DFT results

Rh$_2$CuAgAl$_8$ [P$\bar{1}$], neutral point defect Cu$_\text{Al}$ (site 2 of 4), 24-atom cell
functional: DFT-r2SCAN
density of states within about 0.4 eV of the Fermi level: 0.227 states/eV per atom

CoO$_8$Cl$_2$ [R$\bar{3}$]
functional: HISS
computed band gap: 6.47 eV